DFT results

band alignment in G0W0 (on r2SCAN's bands) gives the (001) surface of MgSnO3 in Cmcm (atoms: as cut) (remark: from the mean of two faces 1.9 eV apart) a G0W0 ionization potential of 7.22 eV and an E_vac − E_CBM (G_0W_0) of 2.67 eV. G0W0@r2SCAN, with the vacuum from r2SCAN gives the (001) surface of Ba3Er2O5Cl2 in I4/mmm (remark: 4f levels left out) a G0W0 ionization potential of 6.99 eV and an E_vac − E_CBM (G_0W_0) of 1.10 eV. band alignment in G0W0 (on r2SCAN's bands) predicts that the (11-20) surface of LuGaO3 in P6_3cm has a G0W0 ionization potential of 7.92 eV and an EA (G0W0, most stable surface) of 2.61 eV. band alignment in G0W0 (on r2SCAN's bands) predicts that the (001) surface of BiInTe in Pnma has a G0W0 ionization potential of 5.46 eV, an E_vac − E_CBM (G_0W_0) of 4.89 eV, a VBO for holes coming from CdTe (G₀W₀, most stable face) of -0.83 eV, a limiting energy barrier from CdTe calculated with one-shot GW of -0.83 eV and a G0W0 conduction band offset relative to CdTe for the most stable surface of -0.40 eV.